Q: What does r²SCAN+rVV10 give for orthorhombic CdBa₂As₂ [Cmc2₁]?
A: The formation energy per atom is -1.16 eV per atom.

Task: estimate the r2SCAN meta-GGA result for monoclinic Na₃P₃O₆N₃H₃·H₂O [C2].
Answer: formation energy per atom -1.57 eV per atom

Q: What does r2SCAN meta-GGA give for monoclinic K₃SmP₂O₈ [P2₁/m]?
A: The formation energy per atom is -2.82 eV per atom.

Task: estimate the r2SCAN meta-GGA result for Sr6AlIr2O12 [C2/m].
Answer: formation energy per atom -2.51 eV per atom

Task: estimate the r2SCAN meta-GGA result for PbFCl-type BaClF.
Answer: formation energy per atom -3.64 eV per atom

Q: What does r2SCAN meta-GGA give for NaGaSi2O6 [C2/c]?
A: The formation energy per atom is -2.69 eV per atom.

Task: estimate the r2SCAN meta-GGA result for cubic MgBa₂SeO₆ [Fm3̄m].
Answer: formation energy per atom -2.23 eV per atom

Task: estimate the r²SCAN+rVV10 result for tetragonal In₂GeTe₄ [I4̄].
Answer: formation energy per atom -0.22 eV per atom

Task: estimate the r2SCAN meta-GGA result for trigonal MgBa₃Si₂O₈ [P3̄].
Answer: formation energy per atom -3.22 eV per atom

Task: estimate the r²SCAN+U result for rhombohedral CoPb₂TeO₆ [R3̄].
Answer: formation energy per atom -1.31 eV per atom

Q: What does r2SCAN meta-GGA give for rutile-type CrO₂?
A: The formation energy per atom is -2.19 eV per atom.
Measurements on it find a formation enthalpy of -2.04 eV/atom (298 K).

Task: estimate the r2SCAN meta-GGA result for TaPd [P4/nmm].
Answer: formation energy per atom -0.37 eV per atom

Q: What does r²SCAN+U give for monoclinic NbTiO₄ [C2/m]?
A: The formation energy per atom is -3.11 eV per atom.

Q: What does r2SCAN meta-GGA give for YCuSeS [P3m1]?
A: The formation energy per atom is -1.52 eV per atom.

Task: estimate the r²SCAN+U result for rhombohedral CaFe₂Sb₂P₆O₂₄ [R3̄].
Answer: formation energy per atom -2.32 eV per atom

Q: What does r2SCAN meta-GGA give for cobalt pentlandite (Co₉S₈)?
A: The formation energy per atom is -0.43 eV per atom.
Measurements on it find a formation enthalpy of -197 kcal/mol (298 K).